Simulation summary

According to r²SCAN, In on the Si site (next to 1 Si, 5 Ti and 3 Zr) in Si4Ti3Zr2 in P2_1/c (1 in 16) has an a-axis length of 6.847 Å, a unit-cell parameter b of 6.874 Å, a c lattice constant of 6.680 Å, an average bond length at the dopant site (9 nearest neighbors) of 2.765 Å and a relative change in volume per atom of 1.757 %.
At the PBE0 level, O on the N site (next to 1 C) in MnC4N6 (Mn(dca)2) in P4_2/mnm (1 in 24) (remark: not the ground state) shows a theoretical largest spacing between adjacent energy levels near the Fermi level of 3.930 eV, a theoretical occupied-unoccupied gap of 3.930 eV and a largest local magnetic moment (spin contribution) of 4.445 μB.
According to LDA, Au on the Ti site in cubic strontium titanium trioxide (25% Au) (remark: doubtful: the cell's symmetry or starting geometry may have kept it from a lower structure) has a theoretical largest spacing between adjacent energy levels near the Fermi level of 0.678 eV and a theoretical occupied-unoccupied gap of 0.000 eV. In the lab, undoped SrTiO3 (perovskite, Pm-3m) shows a band gap of 3.3 eV.
According to r2SCAN+D3(BJ), Pt3S5Te in Cm has an average interlayer spacing of 5.234 Å.
According to vdW-DF3-opt2, the (100) surface of MgPt2Al in I4/mmm (6.1 Å film) has an E_vac − EF of 4.6 eV.
According to MACE-MPA-0 (machine-learned potential), a neutral Te monovacancy in Pd6TaTe in P4/mmm (32-atom cell, from the pure elements) has an energy of formation of 1.2 eV.
According to PET-OMAD-S (machine-learned potential), Al on the Si site (next to 3 Ge, 3 Mo, 2 Si and 2 Ta) in Ge4Mo3Si4Ta in Pm (1 in 8) has a substitution energy of 0.5 eV.
At the r2SCAN-L level, CoRhAs2 in P21/m (remark: doubtful: it includes the strain energy of another functional's geometry) shows a formation enthalpy of -0.3 eV atom⁻¹.
According to PET-MAD-S 1.6 (machine-learned potential), AgCu6 in R-3 has a bulk modulus B0 of 126 GPa.
According to HSE06, the AsBeHSr(11-20) surface in P3m1 (5.9 Å film) has a theoretical E_gap of 1.7 eV.
At the r²SCAN level, AgIn4La5 in P4/mmm shows an average DOS within approximately ±0.2 eV of the Fermi level of 0.774 states/eV per atom.
According to r2SCAN+SOC, a neutral Ga-on-Sc antisite in GaScY in P4/nmm (24-atom cell) has an average DOS within approximately ±0.4 eV of the Fermi level of 1.038 states/eV per atom.
According to HSE06, the Hf2NiSi2(100) surface in P4/mbm (9.2 Å film) has an average DOS within approximately ±0.2 eV of the Fermi level of 0.350 states/eV per atom.
According to HSE06, a slab cut parallel to the (001) plane of GaSc2Sn3 (about 8 Å thick (on the ordered crystal's own axes)) (remark: doubtful) has an average DOS within approximately ±0.2 eV of the Fermi level of 0.612 states/eV per atom.
At the GGA-PBEsol level, Sc on the Gd site (site 1 of 3) in monoclinic gadolinium sesquioxide in C2/m (1 in 12) shows a substitution energy of 0.3 eV.
According to vdW-DF-cx, a neutral S-on-Tl antisite in NaS3Tl in Cm (30-atom cell, from the pure elements) (remark: doubtful: it includes the strain energy of another functional's geometry) has an energy of formation of 1.6 eV.